Q: What does r²SCAN+rVV10 give for tin monoxide (SnO) (space group I4/m, #87)?
A: The rate of change of the band gap with pressure is -459 meV/GPa, the theoretical slope of E<sub>g</sub> versus the natural logarithm of volume is 6.57 eV, the theoretical a<sub>V</sub> (lowest direct gap) is 6.68 eV and the inverse volume compressibility is 14.3 GPa.
Measurements on SnO (P4/nmm) find a bulk modulus of 35 GPa.

Task: estimate the r²SCAN+rVV10 result for C<sub>6</sub>H<sub>6</sub>CdN<sub>10</sub>O<sub>2</sub>S (space group P-1, #2).
Answer: 2p-projected electron count per N site in the occupied bands 3.3, normalized first moment of the occupied N 2p projected density of states about the VBM -4.69 eV, 1s-projected electron count per H site in the occupied bands 0.7, normalized first moment of the occupied H 1s projected density of states about the VBM -7.27 eV, 3p-projected electron count per S site in the occupied bands 1.4 and normalized first moment of the occupied S 3p projected density of states about the VBM -8.94 eV

Q: What does r²SCAN+rVV10 shifted to the HSE06 gap give for Ag<sub>2</sub>Cs<sub>4</sub>SbP (space group Amm2, #38)?
A: The theoretical offset of the absorption onset above the band gap is 0.23 eV, the threshold energy for direct absorption of 10 per micrometer is 2.26 eV, the α at 589 nm (direct transitions only) is 2.9 per μm and the ideal solar conversion efficiency of a 0.5 micron thick PV cell without phonon-assisted absorption is 23.0 %.

Q: What does r2SCAN give for scandium copper phosphide (ScCuP<sub>2</sub>) (space group Fmm2, #42)?
A: The mean Bader charge on scandium atoms is 1.66 e, the mean Bader charge on copper atoms is 0.18 e and the mean Bader charge on phosphorus atoms is -0.92 e.

Q: What does r²SCAN+U give for LiCrV(PO4)2F2 (space group P1)?
A: The E<sub>form</sub> is -2.6 eV atom⁻¹.

Task: estimate the r²SCAN+U result for Y<sub>2</sub>MnO<sub>8</sub>As (space group I-4m2, #119).
Answer: closest As–O contact distance 1.69 Å, closest Mn–O contact distance 1.69 Å and closest Y–O contact distance 2.31 Å

Q: What does r²SCAN+rVV10 give for C4H7AgN2O3 (space group C2221)?
A: The elastic constant C<sub>44</sub> is 10.8 GPa, the elastic constant C<sub>55</sub> is 7.5 GPa and the elastic constant C<sub>66</sub> is 7.5 GPa.

Q: What does r2SCAN give for CaY6S8 (space group Fm-3m)?
A: The elastic constant C<sub>11</sub> is 202 GPa, the elastic constant C<sub>12</sub> is 25.6 GPa and the elastic constant C<sub>44</sub> is 37.2 GPa.

Q: What does r2SCAN give for cesium rubidium gold fluoride (Cs<sub>2</sub>RbAuF<sub>6</sub>) (space group Fm-3m, #225)?
A: The hull distance is 42 meV per atom, the cohesive energy is 3.36 eV atom⁻¹, the crystallographic density D<sub>x</sub> is 5.16 g/cc and the formation energy E<sub>f</sub> calculated with spin–orbit coupling (SOC) is -2.292 eV atom⁻¹.

Task: estimate the r2SCAN result for Mg<sub>9</sub>Sn<sub>5</sub> intermetallic (space group R-3, #148).
Answer: compression modulus 47 GPa

Task: estimate the r2SCAN result for Ge(SO3)2 (space group P21/c).
Answer: closest S–O contact distance 1.55 Å and closest Ge–O contact distance 1.88 Å

Task: estimate the HSE06 result for bismuth ruthenium oxide (BiRu<sub>2</sub>O<sub>6</sub>) (space group P-31m, #162).
Answer: theoretical energy band gap 0.6 eV

Task: estimate the r2SCAN result for Sc2Rh6C (space group Fm-3m).
Answer: 3d-projected electron count per Sc site in the occupied bands 1.8, occupied Sc 3d band centre relative to E<sub>F</sub> -2.47 eV, 4d-projected electron count per Rh site in the occupied bands 8.2, occupied Rh 4d band centre relative to E<sub>F</sub> -2.74 eV, 2p-projected electron count per C site in the occupied bands 3.1 and occupied C 2p band centre relative to E<sub>F</sub> -5.99 eV

Q: What does r2SCAN give for CoPdPt<sub>2</sub> intermetallic (space group P4/mmm, #123)?
A: The elastic constant C<sub>11</sub> is 426 GPa, the elastic constant C<sub>12</sub> is 108 GPa, the elastic constant C<sub>13</sub> is 172 GPa, the elastic constant C<sub>33</sub> is 300 GPa, the elastic constant C<sub>44</sub> is 100 GPa and the elastic constant C<sub>66</sub> is 51.1 GPa.

Q: What does r2SCAN give for platinum gold phosphide (Pt<sub>4</sub>AuP) (space group C2/c, #15)?
A: The unscreened Drude plasma frequency ħω_p is 3.79 eV, the lowest of the three principal unscreened plasma energies is 3.10 eV, the lowest plasmon frequency is 21.61 eV, the localized surface plasmon resonance quality factor −ε<sub>1</sub>/ε<sub>2</sub> at 633 nm is 0.01, the opaque-surface solar absorptance α<sub>sol</sub> is 41 % and the daylight transmittance of a 10 nm film is 24 %.

Q: What does r2SCAN give for InNi<sub>2</sub>Se<sub>2</sub>S (space group Cc, #9)?
A: The density of electronic states at ε<sub>F</sub> is 0.14 per eV per atom.